Calculated properties

According to harmonic transition-state theory on optB88-vdW//rev-vdW-DF2, the reaction HCOOH* → CHOH* + O* on Rh(111) precovered with 1.3 hfac per nm² (1.57 nm² cell, hfac: hexafluoroacetylacetonate) (remark: the same calculation in rev-vdW-DF2 missed its lab check on clean surfaces' barriers; the barrier may be too high, as the path starts above the reactants' lowest state; any barrier to entering the layer is left out) has a log10 of the reaction probability per collision from the gas (300 °C, if the layer doesn't block it) of -5.6.